formula; system; method; remark; result
Zr on BAs(001); -; r²SCAN; -; interfacial energy σ -0.81 J/m²
Cu(111) on a scheelite-structured CaMoO₄(112) substrate; -; r2SCAN+rVV10; this method failed a lab check: a work of adhesion's change between two substrates; "work of separation 0.76 J/m²; adhesion energy W_ad (capped at twice the metal's surface energy) 0.76 J/m²; equilibrium contact angle 126 deg"
AlN(10-10)/HfN(100) interface; -; r2SCAN+rVV10; this method missed its lab check; "bulk static dielectric constant of the film material along the film normal 7.74; bulk high-frequency dielectric constant of the film material along the film normal 4.19"
Au/β-Ga₂O₃ junction, Au(001) on β-Ga₂O₃(100), with Hf_Ga at the interface; 0.71×10¹⁴ per cm²; r²SCAN; "the Fermi level reaches a band edge; an idealized interface; this method failed its lab check on Si and Ge"; electron barrier change due to interface doping, Φ_Bn(doped) − Φ_Bn(clean) -0.10 eV
ScNi₂(100)/4H SiC(10-10) interface; -; r2SCAN+rVV10; this method failed a lab check: work of separation; work of separation 3.89 J/m²
MnPt(101)/BeSiN₂(100) interface; -; r2SCAN+rVV10 with HSE06 band edges; this method failed a lab check: a barrier's change between two metals on one substrate; "electron Schottky barrier 3.93 eV; hole Schottky barrier 2.57 eV"
ScPd3 on 3C-SiC(110); -; r²SCAN; -; interfacial energy σ 1.82 J/m²
P21/c Pt5Se4(001) on P42/mnm MgF2(110); -; r2SCAN+rVV10; this method failed a lab check: work of separation; work of separation 0.36 J/m²
CuAl₂(211)/InGaSb₂(100) [zincblende (110)] interface; -; r2SCAN+rVV10; -; "minimum distance across the interface d_min 2.53 Å; interface dipole Δ -0.04 eV"
amorphous Nb0.9B0.1O1.75N0.44 on GaN; -; r2SCAN with hybrid band edges; a learned potential made the glass; valence band offset (VBO, barrier for holes from GaN into Nb₀.₉B₀.₁O₁.₇₅N₀.₄₄) 0.201 eV
single-layer SnSe in contact with Pt(111); -; r2SCAN+rVV10; the sheet didn't stay whole; "unrelaxed separation energy per unit area 1.894 J/m²; interfacial separation d_int 2.314 Å; contact work function 5.857 eV; change in E_vac after adding the 2D layer -1.627 eV"
VSi₂/Si(110), with Al segregation; -; r2SCAN with HSE06 band edges; this method failed its lab check; "electron Schottky barrier 0.60 eV; hole Schottky barrier 0.52 eV"
Ag₂F(10-10)/CuSbS₂(001) interface; -; r2SCAN+rVV10; -; "minimum distance across the interface d_min 2.17 Å; interface dipole Δ 0.61 eV"
MgRh on GaSb(001); -; r2SCAN with HSE06 band edges; this method failed its lab check; "electron Schottky barrier 0.37 eV; hole Schottky barrier 0.16 eV"
Pm-3m NdHg(100) on Pbam Bi2Al4O9(010); -; r2SCAN+rVV10; -; "minimum distance across the interface d_min 2.21 Å; interface dipole Δ 0.57 eV"
BAs(110)/MgRh₂O₄(110) interface; -; r2SCAN+rVV10; -; "work of separation 2.46 J/m²; minimum distance across the interface d_min 1.39 Å; interface dipole Δ 0.23 eV"
Ag₃PO₄(110)/SrF₂(110) heterostructure; -; r2SCAN+rVV10 with HSE06 band edges; -; "barrier height for holes going from Ag₃PO₄ to SrF₂ 3.86 eV; barrier height for electrons going from SrF₂ to Ag₃PO₄ -3.45 eV"
TbMg(110)/Ag₂BaGeS₄(110) interface; -; r2SCAN+rVV10 with HSE06 band edges; "this method failed a lab check: a barrier's change between two metals on one substrate; 4f levels left out"; "electron Schottky barrier 0.36 eV; hole Schottky barrier 1.26 eV"
Cmcm HfTe5(010) on P2/c GdTaO4(010); -; r2SCAN+rVV10; this method failed a lab check: work of separation; work of separation 0.29 J/m²
interface of PbSn₀.₂₅Ti₀.₇₅O₃ with K₀.₅Ag₀.₅Ta₀.₅Sb₀.₅O₃ on a (001) SrTiO₃ substrate; -; a dielectric-dependent hybrid + SOC; this method failed a lab check: barrier for electrons; barrier height for electrons going from PbSn₀.₂₅Ti₀.₇₅O₃ to K₀.₅Ag₀.₅Ta₀.₅Sb₀.₅O₃ 1.066 eV
P-4m2 InGaSb2(001) [zincblende (100)] on I-42d ZnSnSb2(100), fit 3; -; HSE; not checked against measurements; "barrier height for holes going from InGaSb₂ to ZnSnSb₂ -0.02 eV; barrier height for electrons going from ZnSnSb₂ to InGaSb₂ -0.26 eV"
YScO₃(100)/IrO₂(100) interface; -; r2SCAN+rVV10; "an idealized interface; this method failed its lab check"; "inverse interface capacitance 1/C_i (ions frozen) 1.2 m²/F; clamped-ion EOT penalty 0.4 Å"
HfSiS(001)/WN(0001) interface; -; r2SCAN+rVV10; -; "work of separation 2.14 J/m²; minimum distance across the interface d_min 2.39 Å; work function difference (HfSiS minus WN) -0.55 eV"
O as an interstitial at the interface of CoSi2(111) on Si(111), type B; 1.95×10¹⁴ per cm²; HSE; "the contact is strongly strained; an idealized interface; the same calculation in r2SCAN failed its lab check"; "energy of an interstitial in Si away from the interface, relative to the main interface site -0.02 eV; E(interstitial at interface) − E(main interface site) 0.00 eV; interstitial site energy in the bulk-like region of CoSi₂, referenced to the main interfacial site 0.97 eV"